Calculated properties

LaVO₄(001)/Bi₂Te₃(0001)
functional: r2SCAN+rVV10
work of separation: 0.28 J m⁻²
shortest interatomic distance across the interface: 3.06 Å
interface dipole (ID): -0.02 eV

Pt(001) coating on In₂O₃(112̄0) (corundum structure)
functional: r2SCAN+rVV10
remark: this method failed a lab check: a work of adhesion's change between two substrates
work of separation: 1.77 J m⁻²
interfacial work of adhesion (bounded above by 2γ of the metal): 1.77 J m⁻²
Young contact angle θY: 107 °